DFT results

The (100) surface plane of V5Al3 (I-4m2) (5.5 Å thick film) was studied in HSEsol, where its computed bandgap equals 0.00 eV.
Within r²SCAN+SOC, the (110) surface plane of ScHfCu (I4mm) (11.1 Å thick film) is found to have a computed bandgap of 0.00 eV.
The (001) surface plane of Fe2Al (I41/amd) (11.2 Å thick film) was studied in HSE06 hybrid DFT, where its computed bandgap equals 0.00 eV.
Within rVV10, a sheet of FeRhSe2 (P-4m2) (2 layers) is found to have a computed bandgap of 0.00 eV.